Computed values

1. aqueous oxidation of the Si-As bond of Si(OH)3-AsH2 (a cluster model of arsenic-doped silicon) by HO2⁻, 3 more waters included explicitly, 1 mol dm⁻³ etchant, oxidation proceeds stepwise: ωB97M-V/C-PCM//B3LYP-D4 (remark: this method missed its lab check) Gibbs free energy of the reactant complex relative to the separated reactants at 25 °C -25.1 kJ/mol, ΔG‡(TS1) vs. separated reactants (Si–O formation, 25 °C) 16.2 kJ/mol, ΔG of the adduct intermediate with respect to the separate reactants at 25 °C -8.9 kJ/mol, TS2 free energy at 25 °C referenced to infinitely separated reactants (As-O bond making, Si-As and O-O bond breaking, H transfer) 10.4 kJ/mol, Gibbs free energy change from the separated reactants to the product complex at 25 °C -398.8 kJ/mol
2. SiHF-Si + OH⁻ reaction in water (Si–Si cleavage, (100)-like edge of the H-capped Si10 cage), 3 additional explicit water molecules, 1 M etchant, associative mechanism: r2SCAN-D4/SMD//B3LYP-D4 (remark: this method missed its lab check) Gibbs free energy of the reactant complex relative to the separated reactants at 25 °C 39.4 kJ/mol, free energy of intermediate 1 (adduct) at 25 °C with respect to the separated reactants -23.2 kJ/mol, relative free energy of the bond-cleaved second intermediate bearing a new group on its center (25 °C, sum of isolated reactants set to zero) -23.7 kJ/mol, TS3 free energy referenced to the free reactants (H transfer, 25 °C) -22.1 kJ/mol, Gibbs free energy change from the separated reactants to the product complex at 25 °C -91.1 kJ/mol
3. Si–O bond cleavage in SiF3-OSiH3 (a cluster model of SiO2) by aqueous F⁻ in the presence of NH4⁺, extra explicit H2O: 3, etchant: 1 mol/L, preassociated, mechanism: associative: PBE0-D3(BJ)/SMD//B3LYP-D4 (remark: this method missed its lab check) Gibbs free energy of the reactant complex relative to the separated reactants at 25 °C 34.7 kJ/mol, free energy of intermediate 1 (adduct) at 25 °C with respect to the separated reactants -22.7 kJ/mol, G_rel(TS2) at 25 °C (Si–O bond making, isolated reactants = 0) -2.0 kJ/mol, ΔG of the second intermediate vs. separated reactants (adduct, 25 °C) -14.3 kJ/mol, relative free energy of TS3 (3 H transfers, 25 °C, isolated reactants = 0) 12.3 kJ/mol, G(INT3, adduct) − G(separated reactants) at 25 °C 5.6 kJ/mol
4. the aqueous cleavage of the Ti-N bond of Ti(OOH)(OH)2-NHTi(OH)3 (a cluster model of titanium nitride in peroxide) by HF with H3O⁺, 3 further explicit waters, etchant at 1 mol/L, its parts already together, a path on which the metal first binds the new group: ωB97M-V/C-PCM//B3LYP-D4 (remark: this method missed its lab check; includes the metal's uptake of water; the metal may hold too few waters; forms with a further bridge, which can be much lower, were left out) Gibbs free energy of the reactant complex relative to the separated reactants at 25 °C -3.6 kJ/mol, Gibbs free energy of the first transition state (Ti-F bond formation and H transfer) relative to the separated reactants at 25 °C -10.7 kJ/mol, relative free energy of the pre-cleavage intermediate carrying a new non-aqua ligand on the metal (25 °C, sum of isolated reactants set to zero) -56.9 kJ/mol, Gibbs free energy change from the separated reactants to the product complex at 25 °C -96.0 kJ/mol
5. oxidation of the Si–Sn bond in the SiGeSn cluster model SiH2(OH)-SnH3 by H2O2 in aqueous solution, 3 more waters included explicitly, 1 mol dm⁻³ etchant, oxidation proceeds stepwise: ωB97M-V/C-PCM//B3LYP-D4 (remark: this method missed its lab check) Gibbs free energy of the reactant complex relative to the separated reactants at 25 °C 28.1 kJ/mol, ΔG‡(TS1) from separated reactants for Si–O formation, Si–Sn cleavage and H transfer at 25 °C 60.8 kJ/mol, ΔG(INT) relative to isolated reactants (bond cleaved, new group on central atom, T = 25 °C) 53.1 kJ/mol, Gibbs energy of the second transition state relative to the separated reactants (Sn-O forms, O-O breaks and H transfer, 25 °C) 83.4 kJ/mol, Gibbs free energy change from the separated reactants to the product complex at 25 °C -434.3 kJ/mol
6. Si–Si scission by aqueous HF/H3O⁺ in SiH(SiH3)2-SiH3 (Si cluster model), extra explicit H2O: 3, etchant: 1 mol/L, preassociated, mechanism: associative: ωB97M-V/C-PCM//B3LYP-D4 (remark: this method missed its lab check) Gibbs free energy of the reactant complex relative to the separated reactants at 25 °C 39.0 kJ/mol, G(TS1) − ΣG(isolated reactants) at 25 °C (Si–F bond formation and 4 H transfers) 169.0 kJ/mol, ΔG of the adduct intermediate with respect to the separate reactants at 25 °C 174.1 kJ/mol, G(TS2) − G(separated reactants) for Si–Si cleavage with H transfer at 25 °C 171.1 kJ/mol, Gibbs free energy change from the separated reactants to the product complex at 25 °C -26.5 kJ/mol
7. aqueous oxidation of the Ge-Si bond of GeH-Si at a corner of a ten-atom cage cut from silicon and capped with H, as on a (111) face, with Si elsewhere (a cluster model of SiGe) by HO2⁻, 3 more waters included explicitly, 1 mol dm⁻³ etchant, oxidation proceeds stepwise: PBE0-D3(BJ)/SMD//B3LYP-D4 (remark: this method missed its lab check) Gibbs free energy of the reactant complex relative to the separated reactants at 25 °C 35.4 kJ/mol, ΔG‡(TS1) vs. separated reactants (Si–O formation, 25 °C) 45.5 kJ/mol, free energy of the intermediate before bond cleavage with respect to the isolated reactants at 25 °C 10.5 kJ/mol, Gibbs energy of the second transition state relative to the separated reactants (Ge-O forms, Ge-Si breaks and O-O breaks, 25 °C) 38.7 kJ/mol, Gibbs free energy change from the separated reactants to the product complex at 25 °C -366.9 kJ/mol
8. breaking of the Ga-P bond in a cluster model of GaP, Ga(OH)2(H2O)-PH2, on reaction with HF in the aqueous phase, 3 additional explicit waters, etchant concentration 1 mol/L, via initial coordination of the entering group to the metal: ωB97M-V/C-PCM//B3LYP-D4 (remark: this method missed its lab check; includes the metal's uptake of water; the metal may hold too few waters) Gibbs free energy of the reactant complex relative to the separated reactants at 25 °C -18.3 kJ/mol, Gibbs energy of the first transition state relative to the separated reactants (Ga-F forms, Ga-O breaks and 3 H transfers, 25 °C) 15.1 kJ/mol, ΔG(INT1) at 25 °C relative to separated reactants (scissile bond intact, incoming non-water ligand coordinated to the metal) -43.2 kJ/mol, relative Gibbs energy of TS2 (hydrogen transfer, 25 °C, separated reactants as zero) 33.2 kJ/mol, free energy of intermediate 2, with the bond unbroken and a new non-aqua ligand on the metal centre, relative to the isolated reactants at 25 °C -24.3 kJ/mol, Gibbs free energy change from the separated reactants to the product complex at 25 °C -36.7 kJ/mol
9. Ge cluster model GeH2(GeH3)-GeH3 undergoing Ge-Ge oxidation by ClO⁻ in water, one-step oxidation pathway at c_etchant = 1 M, model with 3 additional explicit H₂O: ωB97M-V/C-PCM//B3LYP-D4 (remark: this method missed its lab check) Gibbs free energy of the reactant complex relative to the separated reactants at 25 °C 40.3 kJ/mol, Gibbs energy of the transition state relative to the separated reactants (2 Ge-O bonds form, Ge-Ge breaks and O-Cl breaks, 25 °C) 121.2 kJ/mol, Gibbs free energy change from the separated reactants to the product complex at 25 °C -295.7 kJ/mol
10. aqueous cleavage of the Si-N bond of Si(OSi(OH)3)(OH)2-NHSiH3 (a cluster model of nitride with silica on it) by acid hydrolysis with H3O⁺, 3 additional explicit water molecules, 1 M etchant, associative mechanism: LC-ωPBE-D3(BJ)/SMD//B3LYP-D4 (remark: this method missed its lab check) Gibbs free energy of the reactant complex relative to the separated reactants at 25 °C 24.2 kJ/mol, ΔG‡(TS1) vs. separated reactants (Si–O formation, 25 °C) 39.7 kJ/mol, free energy of intermediate 1 (adduct) at 25 °C with respect to the separated reactants 19.6 kJ/mol, ΔG of the second intermediate vs. separated reactants (adduct, 25 °C) 34.6 kJ/mol, ΔG(TS3, Si–N cleavage) vs. separated reactants at 25 °C 45.9 kJ/mol, Gibbs free energy change from the separated reactants to the product complex at 25 °C -32.5 kJ/mol
11. the aqueous cleavage of the Si-H bond of Si(GeH3)F2-H (a cluster model of SiGe) by HF2⁻, 3 further explicit waters, etchant at 1 mol/L, associative path: ωB97M-V/C-PCM//B3LYP-D4 (remark: this method missed its lab check) Gibbs free energy of the reactant complex relative to the separated reactants at 25 °C 26.0 kJ/mol, free energy of intermediate 1 (adduct) at 25 °C with respect to the separated reactants -0.8 kJ/mol, relative Gibbs energy of TS2 (Si-F formation and H transfer, 25 °C, separated reactants = 0) 25.3 kJ/mol, ΔG of the second intermediate vs. separated reactants (adduct, 25 °C) 24.9 kJ/mol, Gibbs energy of the third transition state relative to the separated reactants (Si-H breaks and H transfer, 25 °C) 28.1 kJ/mol, Gibbs free energy change from the separated reactants to the product complex at 25 °C -116.1 kJ/mol
12. Si–N hydrolysis (cluster: Si(NH2)3-NHCH3, model for: SiCN, reagent and solvent: water), 3 additional explicit water molecules, pure water, associative mechanism: DLPNO-CCSD(T)/CBS//B3LYP-D4 plus ωB97M-V/SMD solvation (remark: this method missed its lab check) Gibbs free energy of the reactant complex relative to the separated reactants at 25 °C 10.9 kJ/mol, ΔG‡(TS1) vs. separated reactants (Si–O formation, 25 °C) 70.5 kJ/mol, ΔG of the adduct intermediate with respect to the separate reactants at 25 °C -10.9 kJ/mol, ΔG_TS2 relative to the free reactants (Si-N breaking, T = 25 °C) -3.2 kJ/mol, Gibbs free energy change from the separated reactants to the product complex at 25 °C -56.5 kJ/mol